Simulation summary

Neutral V_C (site 1 of 4) in monoclinic ordered Ta₀.₈₇₅Nb₀.₁₂₅C (C2/m, #12) (32-atom cell) was studied in DFT (PBE), where its electronic DOS in a window of about ±0.4 eV centered on the Fermi energy equals 0.341 states/eV per atom.
Bi_Sn in trigonal SnSi₂Ge₃ (P3m1, #156) (1 in 4) was studied in r2SCAN meta-GGA, where its electronic DOS in a window of about ±0.4 eV centered on the Fermi energy equals 0.151 states/eV per atom.
Tantalum-site vanadium in trigonal TaCrMoC₃ (P3m1, #156) (under +1% of biaxial strain in the (0001) plane, 11.1% V) was studied in DFT (PBE), where its electronic DOS in a window of about ±0.4 eV centered on the Fermi energy equals 0.523 states/eV per atom, its spin polarization near the Fermi level equals 8.61 %, its M_tot per cell equals 14.97 μ_B and its maximum spin magnetic moment on a single atom equals 1.618 μ_B.
Within DFT-LDA, hexagonal TiMoTe₄ (P6̄m2, #187) is found to have an electronic DOS in a window of about ±0.4 eV centered on the Fermi energy of 0.426 states/eV per atom.
Within RPBE, Zr substituting for W (site 1 of 4) in W2MoN3 (P3m1) (25% Zr) is found to have an electronic DOS in a window of about ±0.4 eV centered on the Fermi energy of 0.661 states/eV per atom.
Hf_Zr in cubic Zr₄Co₇Ge₆ (Im3̄m, #229) (12.5% Hf) was studied in DFT (PBEsol), where its electronic DOS in a window of about ±0.4 eV centered on the Fermi energy equals 0.541 states/eV per atom.
Neutral Lu_Cu in orthorhombic LuCu₄Al₈ (Immm, #71) (26-atom cell) was studied in r2SCAN meta-GGA, where its electronic DOS in a window of about ±0.4 eV centered on the Fermi energy equals 0.352 states/eV per atom.
Within r2SCAN meta-GGA, hexagonal WRuSi (P6̄2m, #189) is found to have an electronic DOS in a window of about ±0.4 eV centered on the Fermi energy of 0.807 states/eV per atom.
Within DFT (PBEsol), Hf_Ti (site 3 of 3) in tetragonal Ti₅NbRu₆ (I4/mmm, #139) (10% Hf) is found to have an electronic DOS in a window of about ±0.4 eV centered on the Fermi energy of 0.547 states/eV per atom.
tetragonal InSn₃ (I4/mmm, #139) was studied in revPBE, where its electronic DOS in a window of about ±0.4 eV centered on the Fermi energy equals 0.493 states/eV per atom and its maximum phonon frequency at Γ (simulation cell) equals 89.99 cm-1.
Within DFT (PBE), trigonal Ni₂In₃ (P3̄m1, #164) is found to have an electronic DOS in a window of about ±0.4 eV centered on the Fermi energy of 0.363 states/eV per atom.
In_Si (6-fold site) in monoclinic IrPtSi₂ (P2₁/m, #11) (1 in 16) was studied in DFT (PBEsol), where its electronic DOS in a window of about ±0.4 eV centered on the Fermi energy equals 0.176 states/eV per atom.
Within DFT-LDA, tetragonal V₄Zn₅ (I4/mmm, #139) (remark: doubtful: the average over energy may be far from the value at the Fermi level itself, and can even change the other way) is found to have an electronic DOS in a window of about ±0.4 eV centered on the Fermi energy of 0.642 states/eV per atom.
Within r2SCAN meta-GGA, L12 AuAg3 (Pm-3m) is found to have an electronic DOS in a window of about ±0.4 eV centered on the Fermi energy of 0.255 states/eV per atom.
Al_Ge (next to 1 Ge and 3 Sn) in trigonal ordered Ge₀.₇₅Sn₀.₂₅ (P3m1, #156) (1 in 27) was studied in SCAN, where its electronic DOS in a window of about ±0.4 eV centered on the Fermi energy equals 0.122 states/eV per atom.
B_C in hexagonal ScTaCO (P6̄m2, #187) (1 in 8) was studied in DFT (PBEsol), where its electronic DOS in a window of about ±0.4 eV centered on the Fermi energy equals 0.232 states/eV per atom.
Within r2SCAN meta-GGA, neutral Al_Sb in a sheet of aluminium antimonide (36-atom cell) is found to have an electronic DOS in a window of about ±0.4 eV centered on the Fermi energy of 0.463 states/eV per atom.
Within DFT (PBEsol), hexagonal TaSiC₂ (P6₃mc, #186) is found to have an electronic DOS in a window of about ±0.4 eV centered on the Fermi energy of 0.357 states/eV per atom.
Within r2SCAN meta-GGA, Cd_Ir in A15 Ti₃Ir (12.5% Cd) is found to have an electronic DOS in a window of about ±0.4 eV centered on the Fermi energy of 1.187 states/eV per atom.
Within DFT (PBE), a neutral Mg vacancy in MgAl3B8 (P6/mmm) (48-atom cell) (remark: doubtful) is found to have an electronic DOS in a window of about ±0.4 eV centered on the Fermi energy of 0.117 states/eV per atom.
In substituting for Au in Au2CuSn3 (R-3c) (25% In) was studied in r2SCAN+SOC, where its electronic DOS in a window of about ±0.4 eV centered on the Fermi energy equals 0.365 states/eV per atom.
Within SCAN, a neutral Ti vacancy in TiMo3N4 (P-6m2) (32-atom cell) is found to have an electronic DOS in a window of about ±0.4 eV centered on the Fermi energy of 0.377 states/eV per atom.
Mn_Ti in orthorhombic ordered Hf₀.₅Ti₀.₅GeSi (F222, #22) (1 in 6) was studied in r2SCAN meta-GGA, where its electronic DOS in a window of about ±0.4 eV centered on the Fermi energy equals 0.328 states/eV per atom, its spin polarization near the Fermi level equals 1.76 %, its M_tot per cell equals 2.34 μ_B and its maximum spin magnetic moment on a single atom equals 3.269 μ_B.
Within DFT (PBEsol), cubic CaAu₂Cd (Fm3̄m, #225) is found to have an electronic DOS in a window of about ±0.4 eV centered on the Fermi energy of 0.360 states/eV per atom.